DFT results

formula  space group  system  method  result
Ge3Si2C  No. 44  -  GFN1-xTB (tight binding)  density of states within about 0.2 eV of the Fermi energy 0.028 states/eV per atom
TiTa2NbC4  No. 12  ε_[100] = +2%, uniaxial  DFT-PBEsol  density of states within about 0.2 eV of the Fermi energy 0.321 states/eV per atom; total energy per atom referenced to zero strain 6.202 meV/atom; stress along the uniaxial loading direction (positive for tension) 9.437 GPa
NiCuAl2  No. 8  -  LAK  density of states within about 0.2 eV of the Fermi energy 0.226 states/eV per atom; average band velocity magnitude at EF 8.405 10⁵ m/s
CsCl-type CoSi  Pm-3m  -  DFT-PBE  density of states within about 0.2 eV of the Fermi energy 0.810 states/eV per atom; average band velocity magnitude at EF 2.550 10⁵ m/s; spin polarization around the Fermi energy -56.60 %; maximum spin magnetic moment on a single atom 0.630 Bohr magnetons; ΔE relative to P213 205.8 meV/atom
LuWAs3  No. 167  P = 2 GPa  DFT-PBEsol  density of states within about 0.2 eV of the Fermi energy 0.631 states/eV per atom
rock-salt ZrN  Fm-3m  -  DFT-r2SCAN  density of states within about 0.2 eV of the Fermi energy 0.317 states/eV per atom; average band velocity magnitude at EF 10.62 10⁵ m/s
PtNiSi2  No. 31  ε_[100] = -1.2%, uniaxial  DFT-PBEsol  density of states within about 0.2 eV of the Fermi energy 0.284 states/eV per atom; total energy per atom referenced to zero strain 0.948 meV/atom; stress along the uniaxial loading direction (positive for tension) -1.631 GPa
TiSi  Cmmm  -  DFT (LDA)  density of states within about 0.2 eV of the Fermi energy 0.544 states/eV per atom